crystal, space group, system, functional, remark, result
Ru (ruthenium metal), P6₃/mmc, molybdenum on the ruthenium sublattice at the γ_us configuration for (101̄0) slip by 1/3[1̄21̄0], r2SCAN, not checked against measurements; the reference site may not be converged, "segregation energy (on the site nearest the fault plane, negative if bound) -0.252 eV"
Sr/Ta co-doped tetragonal ZrO₂ (P42/nmc) with 3.12% Sr and 6.25% Ta on the cation sites, -, "stress-free, one quasi-random Zr29Ta2SrO64 cell", HSE06, "the same calculation in r2SCAN+rVV10 missed its lab check; the tetragonal cell is distorted, and is tetragonal only on average", mean static permittivity (at fixed strain) 41.6; lowest principal static permittivity (at fixed strain) 20.5; middle principal static permittivity (at fixed strain) 50.2; highest principal static permittivity (at fixed strain) 54.1
InGaZnO₄ (IGZO), P2/m, "H interstitial complexed with interstitial O, with its cations ordered, in its lowest form at each charge", r2SCAN, the pair may not be bound; the supercell may bias an open shell's anisotropy; not checked against measurements, "slope of the formation energy with tensile biaxial strain in the (001) plane (charge +2, Fermi level at the valence band top) 142 meV/%; slope of the formation energy with tensile strain under uniaxial stress along [100] (charge +2, Fermi level at the valence band top) 21 meV/%"
clean Mo(110), -, "reaction [C4H9S]* + Hf(NMe2)4 → NMe2* + [C4H9S]Hf(NMe2)3 (Hf(NMe2)4 = tetrakis(dimethylamido)hafnium) at a full inhibitor layer of butanethiol (bound by BuSH → C4H9S* + ½ H2; 5.9 per nm²), 1.54 nm² cell", rev-vdW-DF2//r2SCAN+rVV10, "not checked against measurements; an inhibitor lifts off the surface, over an unknown barrier; from a constrained structure, not a true saddle", transition-state energy (relative to the separated reactants) 6.45 eV; activation barrier (from the adsorbed state) 6.99 eV
gas-phase reaction AsH2(NHMe) → AsH3 + HN=CH2, -, -, ωB97M-V//PBE0-D3(BJ), not checked against measurements, reaction enthalpy at 298 K 73.1 kJ/mol; Gibbs energy of reaction at 298 K and 1 bar 30 kJ/mol; Gibbs energy of reaction at 500 K and 1 bar 0.0 kJ/mol; Gibbs energy of reaction at 700 K and 1 bar -28 kJ/mol
CoSi₂ (cobalt disilicide), Fm3̄m, "Na dissolved, rich limits set by the pure elements or spontaneous vacancies, ignoring other compounds", PBEsol on r2SCAN geometries, the same calculation in r2SCAN missed its lab check; this route is in doubt, "equilibrium activation energy of diffusion by Si vacancies, from its most stable site (Co-rich) 2.27 eV; equilibrium activation energy of diffusion by Si vacancies, from its most stable site (Si-rich) 3.82 eV"
bare Mo(110) versus amorphous SiO2 with 4.1 OH per nm², -, "initial uptake of Mo(CO)6 after the inhibitor butanoic acid (100 Pa; a layer with a one-molecule gap in each cell wherever it stays), precursor at 10 Pa", transition-state theory on r2SCAN+rVV10 (no better than guessing on published processes), "this method missed its lab check on sticking probabilities; first steps on ideal surfaces, not a film's selectivity; one patch of a glass that a learned potential made; the limits are for a further step that takes 1 s or no time; the slab has a lower form; this approach missed its lab check on selectivity; uptake on Mo(110) is rough; uptake on SiO2 is rough", lower limit of log10 of the uptake rate on Mo(110) over that on SiO2 (150 °C) 9.5; lower limit of log10 of the uptake rate on Mo(110) over that on SiO2 (250 °C) 4.7; upper limit of log10 of the uptake rate on Mo(110) over that on SiO2 (150 °C) 11.1; upper limit of log10 of the uptake rate on Mo(110) over that on SiO2 (250 °C) 9.7
B-tantala, C2/c, "Zr incorporated on the Ta sublattice, in the growth that favours it most, with chemical potentials relative to the elements of -9.04 eV for Zr and -8.07 eV for Ta", r2SCAN with HSE06 band edges, not checked against measurements, formation energy with Fermi level at valence band top (charge +1) 1.45 eV; formation energy with Fermi level at valence band top (charge -1) 3.07 eV; formation energy with Fermi level in mid gap 0.70 eV
α-quartz SiO2, P3221, "interstitial Si, charge +3, spin 1/2, about C1 symmetry, nucleus: O with 2 Si at 1.58 to 1.67 Å, 1.58 Å from the atom with the most spin", HSE06, this charge is never the stable one, isotropic ¹⁷O hyperfine coupling a -75.9 MHz; axial ¹⁷O hyperfine coupling b (A∥ = a + 2b) -9.10 MHz; quadrupole coupling eQVzz/h of ¹⁷O -5.18 MHz; field-gradient asymmetry η 0.34; net spin on the atom (in its Voronoi cell) 0.047 electrons; net s spin on the atom (in its PAW sphere) 0.008 electrons
interstitial F at the Σ5 (210)[001] symmetric tilt grain boundary in CsCl-type RuAl, -, one solute atom per 1.19 nm², r2SCAN, not checked against measurements; the host has moments that may be an artifact, Rice-Wang change in the work of separation per solute atom (negative if embrittling) (solute at its most stable site on either fracture surface) -3.61 eV; change in the work of separation per area (solute at its most stable site on either fracture surface) -0.48 J/m²; free-surface segregation energy from an interstitial site in bulk RuAl (negative if bound) (solute at its most stable site on either fracture surface) -5.35 eV
Si dangling bond (three Si back bonds) near the interface of HfO₂/SiO₂/Si(001), -, "0.6 Å into the Si from interface 4, the lower (001) face of Si against SiO2, total charge 0, reaction: Si• + HF → Si-F + H", r2SCAN+rVV10, "one path at one site in one model; the released atom ends up bonded, not free; not checked against measurements", energy of the transition state relative to the neutral dangling bond alone and HF in the gas 0.95 eV; energy of the final state relative to the neutral dangling bond alone and HF in the gas -0.41 eV; reaction energy from separated reactants to separated products 0.42 eV
Si-site-doped SiGe (F-43m) with 8.7×10²⁰ Bi atoms per cm³ (3.7% of that sublattice), -, "ordered alloy, periodic array of neutral dopants, at the undoped r2SCAN lattice, no spin-orbit coupling", r2SCAN, not checked against measurements, Fermi level above the conduction band edge (undoped host with as many electrons in jellium) 0.260 eV
amorphous In-Ga-Zn oxide (In:Ga:Zn = 3:1:2), -, "Ga atom (bonded to 5 O; to 4 O without the defect; 2.45 Å from the defect) at an O vacancy holding two H (charge +2; as one H on metal and a hydroxyl; the missing O was bonded to 2 In and 1 Ga; nearest metals In at 2.1 Å, In at 2.4 Å, Ga at 2.4 Å, Ga at 3.2 Å and Zn at 3.5 Å)", r2SCAN, such values missed their lab check; a learned potential made the glass, quadrupole coupling C_Q of ⁷¹Ga -18.3 MHz; field-gradient asymmetry η 0.59
Si-H bond breaking by aqueous HF₂⁻ etchant on silicon (SiH(SiH₃)₂-H cluster model), -, "no further explicit waters, etchant at 1 mol/L, associative path", ωB97M-V/C-PCM//B3LYP-D4, "this method missed its lab check; with so few waters the separated reactants lie too high, so the etchant seems too reactive", "Gibbs energy of the reactant complex relative to the separated reactants (25 °C) 24.7 kJ/mol; Gibbs energy of the first transition state relative to the separated reactants (Si-F forms, 25 °C) 77.4 kJ/mol; Gibbs energy of the intermediate relative to the separated reactants (adduct, 25 °C) 50.7 kJ/mol; Gibbs energy of the second transition state relative to the separated reactants (Si-H breaks and H transfer, 25 °C) 66.7 kJ/mol; Gibbs energy of the product complex relative to the separated reactants (25 °C) -61.6 kJ/mol"
fluorinated rutile SnO₂(110) (9.3 F/nm²), -, "reaction Sn* + 4 F* + 2 CH4(g) → Sn vacancy + SnF2(CH3)2(g) + 2 HF(g) at a top Sn atom (originally bonded to 5 O and 1 F), 1.29 nm² cell", r2SCAN+rVV10, this method missed its lab check on which materials etch; sensitive to the slab's thickness, overall reaction energy per atom removed 7.04 eV
Cu(110) slab with a single Mo-for-Cu substitution at 1.2 Å depth, -, -, rev-vdW-DF2, this method missed its lab check on pure metals, "substitution energy (Mo taken from solid Mo, Cu returned to solid Cu) 1.78 eV; segregation energy (from the like site 3.7 Å deep, negative if this site is favored) 0.05 eV"